A (101̄0)-oriented surface of Cd₅ZnSe₆ [P31m, trigonal] (d_slab = 12.8 Å) was studied in HSE06, where its ionization potential equals 6.32 eV.
The (100) surface of Hg5SeTe4 [I-4] (20.3 Å film) was studied in LDA, where its ionization potential equals 5.17 eV.
A (10-10) film of NaSrBi (about 7 Å thick (on the ordered crystal's own axes), with Ca for the outermost Sr) was studied in PBEsol+D3(BJ), where its ionization potential equals 3.52 eV.
A (010)-oriented surface of alpha-HGaO₂ [Pnma, orthorhombic] (d_slab = 4.5 Å) was studied in r²SCAN, where its ionization potential equals 8.77 eV.
Within LDA, the (100) surface of AlB2N2P [I-4m2] (7.4 Å film) is found to have an ionization potential of 4.67 eV.
Within HISS, a (100)-oriented surface of RbLiZnO₂ [I4̄m2, tetragonal] (d_slab = 7.0 Å) is found to have an ionization potential of 5.64 eV.
A (010)-oriented surface of Mg₂Zn₂Se₃Te [Cm, monoclinic] (d_slab = 10.4 Å) was studied in HISS, where its ionization potential equals 6.68 eV.
A (010)-oriented surface of RbHg₂InTe₄ [I222, orthorhombic] (d_slab = 4.4 Å) was studied in PBEsol, where its ionization potential equals 5.39 eV.
A (100)-oriented surface of Mg₂AgGaS₄ [I4̄2m, tetragonal] (d_slab = 8.5 Å) was studied in LDA, where its ionization potential equals 6.20 eV.
A (100) slab of Sr₂ZnPAs (around 14 Å in thickness, indices relative to the ordered structure's axes) was studied in PBEsol, where its ionization potential equals 3.09 eV.
A (100)-oriented surface of Ga₃Al₂P₃Sb₂ [Imm2, orthorhombic] (d_slab = 6.1 Å) was studied in r²SCAN, where its ionization potential equals 5.39 eV.
Within r²SCAN, a (010)-oriented surface of BaPbHgO₂Br₂ [Cm, monoclinic] (d_slab = 6.2 Å) is found to have an ionization potential of 5.63 eV.